DFT results

Compound	Functional	Remark	Result
Fmmm Rb2P3(011) on Fd-3m Ge(100)	r²SCAN+rVV10 with HSE06 band edges	-	valence band offset (film relative to the substrate) -0.483 eV; conduction band offset (film relative to the substrate) 0.202 eV
PtGe in contact with Si (100)	r²SCAN with HSE06 band edges	-	n-type SBH 0.551 eV; p-type SBH 0.568 eV
CoSi₂ in contact with GaSb (100)	r²SCAN with HSE06 band edges	this method failed a lab check: a barrier's change between two contacts on one III–V crystal; this method failed a lab check: a barrier's change between two nitrides or other such compounds on Si or Ge	n-type SBH 0.389 eV; p-type SBH 0.149 eV
Sr3Mn on amorphous HfO2	r²SCAN	a learned potential made the glass; this method failed a lab check: effective work function on HfO₂	metal gate effective work function 3.27 eV
Ag₂O (110)/cubic LaAlO₃ (110) interface	r²SCAN+rVV10	-	work of separation W_sep 1.19 J m⁻²; closest atomic contact across the interface 2.21 angstrom; interface dipole barrier -0.421 eV
amorphous Nb0.7Ga0.3O2.2 on GaN	dielectric-dependent PBE0	a learned potential made the glass	theoretical band gap of the dielectric 5.67 eV
Pt (110)/tetragonal BaTiO₃ (110) interface, lattice match 2	r²SCAN+rVV10	this method failed a lab check: work of separation	work of separation W_sep 1.57 J m⁻²
C2/c Nb2O5(100) on Pnma LaRhO3(110)	r²SCAN+rVV10	-	work of separation W_sep 2.21 J m⁻²; closest atomic contact across the interface 1.97 angstrom; interface dipole barrier 2.75 eV
bilayer with PbI₂ on top of BiOBr	r²SCAN+rVV10 with HSE06 band edges	-	conduction band offset (top layer relative to the bottom layer) 0.601 eV
PtSSe on MoSi2N4	r²SCAN+rVV10 with HSE06 band edges	this method failed a lab check: barrier for holes	valence band offset (bottom layer relative to the top layer) -0.000462 eV
K₃As (0001)/GaAs (110) interface	r²SCAN+rVV10	-	work of separation W_sep 0.349 J m⁻²; closest atomic contact across the interface 3.16 angstrom; interface dipole barrier -1.86 eV
ZnGa₂S₄ (100)/CuInS₂ (103) heterojunction	r²SCAN+rVV10 with HSE06 band edges	-	valence band offset (film relative to the substrate) -0.896 eV; conduction band offset (film relative to the substrate) 1.49 eV
CoPt (101)/RuO₂ (101) interface	r²SCAN+rVV10	-	closest atomic contact across the interface 1.83 angstrom
ferroelectric orthorhombic ZrO₂ (100)/Ca₂V₂O₇ (101) interface	r²SCAN+rVV10	-	work of separation W_sep 0.911 J m⁻²; closest atomic contact across the interface 2.11 angstrom; interface dipole barrier 0.906 eV
SrHfO₃–KNbₓSb₁₋ₓO₃ (x = 0.5) heterointerface grown on KNbO₃(001)	a dielectric-dependent hybrid with spin–orbit coupling	-	valence band offset (first layer relative to the second layer) 0.0365 eV; theoretical E_g(first layer) 6.32 eV; theoretical E_g(second layer) 4.42 eV
bilayer with WSSe on top of WSeTe	r²SCAN+rVV10 with HSE06 band edges	this method failed a lab check: barrier for holes	valence band offset (bottom layer relative to the top layer) 0.559 eV
NaCl (100)/NdOBr (001) heterojunction	r²SCAN+rVV10 with HSE06 band edges	4f levels left out	valence band offset (film relative to the substrate) -0.161 eV; conduction band offset (film relative to the substrate) 1.03 eV
tetragonal GeO₂ (100)/BaO (100) interface	r²SCAN+rVV10	-	work of separation W_sep 0.499 J m⁻²; closest atomic contact across the interface 2.89 angstrom; interface dipole barrier 2.13 eV
monolayer ZrSe2 on Ag(111)	r²SCAN+rVV10	-	rigid work of separation 0.817 J m⁻²; vertical separation d_z at the interface 2.61 angstrom; contact work function 4.52 eV; vacuum level with the sheet relative to that without it 0.490 eV
TiO₂ (101) (rutile structure) with an Ag (001) overlayer	r²SCAN+rVV10	this method failed a lab check: a work of adhesion's change between two substrates	work of separation W_sep 0.830 J m⁻²; W_ad (capped at 2γ_metal) 0.826 J m⁻²; wetting angle θ 111 °
Pca21 HfO2(210) on P63mc ZnO(11-20), fit 2	r²SCAN+rVV10	-	work of separation W_sep 1.57 J m⁻²; closest atomic contact across the interface 1.96 angstrom; interface dipole barrier -0.00866 eV
cubic GeTe (100)/BaCu₂Se₂ (100) heterojunction, lattice match 2	r²SCAN+rVV10 with HSE06 band edges	-	valence band offset (film relative to the substrate) 0.778 eV; conduction band offset (film relative to the substrate) -0.630 eV
hexagonal MoS₂ (0001)/Cu₂WS₄ (001) heterojunction	r²SCAN+rVV10 with HSE06 band edges	-	valence band offset (film relative to the substrate) 0.649 eV; conduction band offset (film relative to the substrate) -0.207 eV
Pd (100)/Ca₂PI (101̄4) interface	r²SCAN+rVV10	this method failed a lab check: work of separation	work of separation W_sep 2.00 J m⁻²